Computed values

Crystal  Space group  System  Method  Remark  Zr-91 spin-dipolar hyperfine constant A_dip (A∥ = A_iso + 2A_dip) [MHz]
monoclinic ZrO2  P21/c  C on O's site next to Si on Zr's site, charge +1, spin 1/2, on the O site with 4 Zr at a mean 2.21 Å, about C1 symmetry, nucleus: Zr with 7 O at 2.02 to 2.31 Å, 3.21 Å from the atom with the most spin  DD-PBE0 on HSE06 geometries  this charge is never the stable one; the isotropic part lacks core polarization  -1.34